Computed values

1. solid Cu(C8H23Si3)(C11H20N2) (C8H23Si3 has SMILES CC[Si-]([Si](C)(C)C)[Si](C)(C)C, C11H20N2 has SMILES CC(C)(C)n1[c-][n+](C(C)(C)C)cc1), molecular crystal in the P-1 structure, primitive cell of 2 formula units: rev-vdW-DF2 (remark: this method missed its lab check on differences between like compounds; probably too high, as the crystal has no thermal expansion or disorder) sublimation entropy at 298 K and 1 bar 274 J/(mol K)
2. Zn at the interface of a Σ13 (510)[001] symmetric tilt bicrystal of fcc Cu, number of solute atoms per unit GB area = 1.02 nm⁻²: RPBE (remark: the same calculation in r2SCAN missed its lab check) segregation energy from its most stable site in bulk Cu (negative if bound) (most stable site) -0.20 eV